Crystal	Symmetry	Theory	Remark	Calculated band gap [eV]
ZrTiVMn3	P-3m1	r2SCAN meta-GGA	-	0.00
SrPrTc2O5N	I222	r2SCAN meta-GGA	4f levels left out	0.39
MgBe2S3	Cc	HSE06 hybrid DFT	-	4.11
Cu2PtSi	P4/nmm	r2SCAN meta-GGA	-	0.00
Sc2Te3	R-3c	HSE06 hybrid DFT	-	0.99
RuV2O5	Pc	r2SCAN+U	-	0.24
NaYSn	P4/nmm	HSE06 hybrid DFT	-	0.00
CuCdO2	P2_1/c	r2SCAN+U	-	0.77